When Mg_Mn in Ba3Mn2WO9 (P-3m1) (1 in 4) is calculated with TASK, the total magnetic moment per cell is 11 Bohr magnetons and the maximum local spin moment is 4.107 Bohr magnetons.
When Ti_P in SrSnP2O8 (C2/m) (1 in 6) is calculated with DFT-PBEsol, the total magnetic moment per cell is 1 Bohr magnetons and the maximum local spin moment is 0.407 Bohr magnetons.
When Te_Cl (site 1 of 2) in FrAuCl3 (I4/mmm) (1 in 24) is calculated with DFT-PBEsol, the total magnetic moment per cell is 1 Bohr magnetons and the maximum local spin moment is 0.427 Bohr magnetons.
When Sn_Cu in CuSiO3 (P21/m) (1 in 6) is calculated with PBEsol+SOC (remark: not the ground state), the total magnetic moment per cell is 2.993 Bohr magnetons, the maximum local spin moment is 0.479 Bohr magnetons and the magnitude of the largest atomic orbital magnetic moment is 0.082 Bohr magnetons.